[r2SCAN] Zr2C in P-3m1: theoretical electronic band gap = 0.00 eV